First-principles data

When orthorhombic Ag$_{3}$PS$_{4}$(100) covered by half-Heusler YPtSb(110) is calculated with r2SCAN+rVV10 with HSE06 band edges, the VBM of the film relative to the substrate is 1.55 eV and the CBM of the film relative to the substrate is -0.11 eV.
When Cmcm TiSi2(010) on Cmcm FeAl6(111) is calculated with r2SCAN+rVV10, the work of separation (WoS) is 2.96 J/m², the shortest film–substrate distance is 2.51 Å and the junction contact potential is -0.08 eV.
We ran DFT (r2SCAN) on crystalline WC on amorphous ZrO2 with 4.5 O/nm² between them (remark: a learned potential made the glass) and found that its vacuum WF of the gate electrode with the dielectric removed is 6.170 eV.
When the YAg/Ge(001) metal-semiconductor junction is calculated with r2SCAN with HSE06 band edges (remark: this method failed its lab check), the Schottky barrier Φ$_{n}$ is 0.40 eV and the Schottky barrier Φ$_{p}$ is 0.25 eV.
We ran r2SCAN+rVV10 with HSE06 band edges on tetragonal SrHCl(001) contacted by B2 SmRh(110) (remark: this method failed a lab check: a barrier's change between two metals on one substrate; 4f levels left out) and found that its Schottky barrier Φ$_{n}$ is 1.01 eV and its Schottky barrier Φ$_{p}$ is 4.03 eV.
We ran r2SCAN+rVV10 with HSE06 band edges on tetragonal LaOCl(001) contacted by cubic Sc$_{3}$InN(100) (remark: this method failed a lab check: a barrier's change between two metals on one substrate) and found that its Schottky barrier Φ$_{n}$ is 0.62 eV and its Schottky barrier Φ$_{p}$ is 4.98 eV.
We ran r2SCAN+rVV10 on Im-3m K(100) on Pnnm RuP2(101) (remark: this method failed a lab check: work of separation) and found that its work of separation (WoS) is 1.28 J/m².
We ran r2SCAN with HSE06 band edges on the Ti$_{5}$Si$_{3}$/Si(001) metal-semiconductor junction, with segregated N (remark: this method failed its lab check) and found that its Schottky barrier Φ$_{n}$ is 0.29 eV and its Schottky barrier Φ$_{p}$ is 0.83 eV.